bare Cu(111) surface, reaction RuO4 → RuO3* + O* at a full inhibitor layer of butyltrihydroxysilane (bound by Si(nBu)(OH)3 → SiC4H11O3* + ½ H2; 5.4 per nm²), less one molecule per cell,, 1.48 nm² cell, gas at 10 Pa | transition-state theory on rev-vdW-DF2//r2SCAN+rVV10 (remark: not checked against measurements; from a constrained structure, not a true saddle; the inhibitors move aside, over an unknown barrier; the rate leaves out the wait in a deeper state, so may be far too fast; the reference layer relaxed to a lower form; the top may be a constrained point on the way into the layer; with estimated vibrations) | log10 of the rate constant of the reaction from the adsorbed state in s⁻¹ (250 °C) 3.7
amorphous SiO2 surface with an OH density of 4.1 nm⁻², reaction O-[C3H9Si]* + Cu(dmap)2 → O-Cu(dmap)* + [C3H9Si]dmap (Cu(dmap)2 = bis(1-dimethylamino-2-propoxo)copper) at a full inhibitor layer of (dimethylamino)trimethylsilane (bound by SiMe3(NMe2) + H* → SiC3H9* + C2H7N; 2.8 per nm²), 1.45 nm² cell, gas at 10 Pa | transition-state theory on optB88-vdW//r2SCAN+rVV10 (remark: not checked against measurements; an unconfirmed saddle; crowded by its periodic images; one patch of a glass that a learned potential made; the slab has a lower form; with estimated vibrations) | log10 of the rate constant of the reaction from the adsorbed state in s⁻¹ (250 °C) -14.0
amorphous HfO2 surface with an OH density of 6.7 nm⁻², reaction O-H* + Hf(NMe2)4 → O-Hf(NMe2)3* + HNMe2 (Hf(NMe2)4 = tetrakis(dimethylamido)hafnium) at a full inhibitor layer of butyltrihydroxysilane (bound by Si(nBu)(OH)3 + OH* → SiC4H11O3* + H2O; 4.2 per nm²), 1.19 nm² cell, gas at 10 Pa | transition-state theory on rev-vdW-DF2//r2SCAN+rVV10 (remark: not checked against measurements; from a constrained structure, not a true saddle; one patch of a glass that a learned potential made; other bonds change too; the reference layer relaxed to a lower form; with estimated vibrations) | log10 of the rate constant of the reaction from the adsorbed state in s⁻¹ (250 °C) -48.4
bare W(110), reaction Hf(NEtMe)4 → Hf(NEtMe)3* + NEtMe* (Hf(NEtMe)4 = tetrakis(ethylmethylamido)hafnium) at a full inhibitor layer of butanethiol (bound by BuSH → C4H9S* + ½ H2; 6.1 per nm²), less one molecule per cell,, 1.48 nm² cell, gas at 10 Pa | transition-state theory on optB88-vdW//r2SCAN+rVV10 (remark: not checked against measurements; from a constrained structure, not a true saddle; the reference layer relaxed to a lower form; with estimated vibrations) | log10 of the rate constant of the reaction from the adsorbed state in s⁻¹ (250 °C) -58.4
bare TiN(100), reaction [C11H19O2]* + Ru(EtCp)2 → EtCp* + [C11H19O2]Ru(EtCp)* (Ru(EtCp)2 = bis(ethylcyclopentadienyl)ruthenium) at a full inhibitor layer of 2,2,6,6-tetramethyl-3,5-heptanedione (enol) (bound by Hthd → C11H19O2* + ½ H2; 1.7 per nm²), less one molecule per cell,, 1.78 nm² cell, gas at 10 Pa | transition-state theory on optB88-vdW//r2SCAN+rVV10 (remark: not checked against measurements; from a constrained structure, not a true saddle; its electronic state is in doubt; with estimated vibrations) | log10 of the rate constant of the reaction from the adsorbed state in s⁻¹ (250 °C) -39.3
bare Ru(0001) surface, reaction [C4H7O]* + HfCp2Me2 → Me* + [C4H7O]Hf(C5H5)2Me* (HfCp2Me2 = bis(cyclopentadienyl)dimethylhafnium) at a full inhibitor layer of butanal (bound by butanal → C4H7O* + ½ H2; 3.8 per nm²), less one molecule per cell,, 1.57 nm² cell, gas at 10 Pa | transition-state theory on rev-vdW-DF2//r2SCAN+rVV10 (remark: not checked against measurements; from a constrained structure, not a true saddle; with estimated vibrations) | log10 of the rate constant of the reaction from the adsorbed state in s⁻¹ (250 °C) 10.7